{"formula": "aqueous Si-Cl hydrolysis on post-halogen-etch Si (SiH(SiH₃)₂-Cl cluster) with H₃O⁺ as the acid", "case": "1 M etchant, +3 explicit H2O, direct reaction, no adduct formed", "xc": "ωB97M-V/SMD//B3LYP-D4", "remark": "this method missed its lab check; probably too high, as the hydronium must stay beside the bond", "electronic energy of the reactant complex relative to the isolated reactants [kJ mol⁻¹]": -24.6, "electronic energy of the transition state relative to the separated reactants (Si-O forms and Si-Cl breaks) [kJ/mol]": 25.4, "electronic energy of the exit-channel complex relative to the separated-reactant asymptote [kJ mol⁻¹]": -9.6}
{"formula": "gamma-ZrH", "xc": "r2SCAN + Boltzmann transport with electron-phonon scattering", "remark": "this method missed its lab check", "electron-phonon resistivity at 295 K along [100] [μΩ-cm]": 36.9, "phonon-limited electrical resistivity along c at 295 K [μΩ-cm]": 14.8, "295 K lattice-scattering resistivity ρ_ph (harmonic mean over the three principal axes) [μΩ-cm]": 24.7, "EMFP at 295 K (ρλ product / phonon-limited resistivity) [nm]": 5.62}